DFT results

r²SCAN predicts that a La-for-Nb substitution in A15 niobium-three-tin (Pm-3n, no. 223) (sublattice concentration 1/24) has a lattice constant a of 5.346 Å, a mean distance from the doped site to its 14 nearest neighbours of 3.204 Å and a change in volume per atom of 2.370 %. r²SCAN predicts that Al1 Fe6 Ge1 (P4/mmm, no. 123) has a lattice constant a of 3.647 Å and a lattice constant c of 7.309 Å.